monoclinic ZrO2 [P21/c], Nb on Zr's site next to a vacancy of O, charge 0, spin 1/2, on the O site with 4 Zr at a mean 2.21 Å, about C1 symmetry, nucleus: Zr with 6 O at 2.03 to 2.31 Å, 3.35 Å from the atom with the most spin by r2SCAN on HSE06 geometries (remark: hardly checked against measurements for such a metal; the isotropic part is numerically unsure by about 3 MHz; the isotropic part lacks core polarization; in a test radical the isotropic part was over 25% off the all-electron value) => isotropic ⁹¹Zr hyperfine coupling a 8.89 MHz